[ωB97M-V/C-PCM//B3LYP-D4] Ge–O bond cleavage in Ge(OH)2F-OSiH3 (a cluster model of SiGe oxide) by HF and H3O⁺ in aqueous solution, explicit solvation by 3 extra waters, 1 molar etchant in preassociated form, associative channel (remark: this method missed its lab check; in ωB97M-V/SMD it lies below a neighboring minimum, so is no barrier from that side): Gibbs free energy of the first transition state (Ge-F bond formation and H transfer) relative to the separated reactants at 25 °C = 36.2 kJ mol⁻¹, relative Gibbs energy of TS2 (hydrogen transfer, 25 °C, separated reactants as zero) = 27.2 kJ mol⁻¹, relative Gibbs energy of TS5 (H transfer, 25 °C, separated reactants = 0) = 10.0 kJ mol⁻¹
[DLPNO-CCSD(T)/CBS//B3LYP-D4 plus ωB97M-V/SMD solvation] the aqueous cleavage of the Si-Cl bond of SiH3-Cl by F⁻, 3 further explicit waters, etchant at 1 mol/L, associative path (remark: this method missed its lab check; no saddle was found, so a constrained structure stands in for it; in ωB97M-V/SMD it lies below a neighboring minimum, so is no barrier from that side): Gibbs free energy of the first transition state (Si-F bond formation) relative to the separated reactants at 25 °C = 29.8 kJ mol⁻¹
[r2SCAN-D4/SMD//B3LYP-D4] the aqueous cleavage of the Si-O bond of Si(OSiH3)F2-OSiH3 (a cluster model of SiO2) by F⁻, 3 further explicit waters, etchant at 1 mol/L, associative path (remark: this method missed its lab check; in ωB97M-V/SMD it lies below a neighboring minimum, so is no barrier from that side): Gibbs free energy of the first transition state (Si-F bond formation) relative to the separated reactants at 25 °C = 14.5 kJ mol⁻¹
[ωB97M-V/SMD//B3LYP-D4] the aqueous oxidation of the Si-Si bond of Si(OSiH3)3-SiH3 (a cluster model of silicon under its native oxide) by peracetic acid, 3 further explicit waters, etchant at 1 mol/L, multistep oxidation (remark: this method missed its lab check; in ωB97M-V/SMD it lies below a neighboring minimum, so is no barrier from that side): Gibbs free energy of the first transition state (Si-O bond formation and H transfer) relative to the separated reactants at 25 °C = 71.4 kJ mol⁻¹
[LC-ωPBE-D3(BJ)/SMD//B3LYP-D4] reaction of the F⁻ anion with Ge(OH)F2–OGe(OH)3 (model compound for GeO2) that cleaves the Ge–O linkage in water, with 3 extra explicit water molecules and 1 M etchant, via an associative route (remark: this method missed its lab check; in ωB97M-V/SMD it lies below a neighboring minimum, so is no barrier from that side): Gibbs free energy of the first transition state (Ge-F bond formation) relative to the separated reactants at 25 °C = 9.7 kJ mol⁻¹
[ωB97M-V/C-PCM//B3LYP-D4] the aqueous cleavage of the Ti-N bond of Ti(OOH)(OH)2-NHTi(OH)3 (a cluster model of titanium nitride in peroxide) by HO2⁻ (keeping its O-O bond), 3 further explicit waters, etchant at 1 mol/L, a path on which the metal first binds the new group (remark: this method missed its lab check; no saddle was found, so a constrained structure stands in for it; includes the metal's uptake of water; the metal may hold too few waters; forms with a further bridge, which can be much lower, were left out): Gibbs free energy of the first transition state (Ti-O bond formation) relative to the separated reactants at 25 °C = -37.6 kJ mol⁻¹
[PBE0-D3(BJ)/SMD//B3LYP-D4] the aqueous cleavage of the Si-C bond of SiF3-CH3 (a cluster model of a low-k organosilicate) by HF, 1 further explicit water, etchant at 1 mol/L, associative path (remark: this method missed its lab check; in ωB97M-V/SMD it lies below a neighboring minimum, so is no barrier from that side): Gibbs free energy of the first transition state (Si-F bond formation and H transfer) relative to the separated reactants at 25 °C = 51.4 kJ mol⁻¹
[r2SCAN-D4/SMD//B3LYP-D4] Si-O cleavage by aqueous HO2⁻ (O-O bond preserved) in a SiF3-OSiH3 cluster representing SiO2, with 3 extra explicit water molecules and 1 M etchant, via an associative route (remark: this method missed its lab check; no saddle was found, so a constrained structure stands in for it; in ωB97M-V/SMD it lies below a neighboring minimum, so is no barrier from that side): Gibbs free energy of the first transition state (Si-O bond formation) relative to the separated reactants at 25 °C = 15.0 kJ mol⁻¹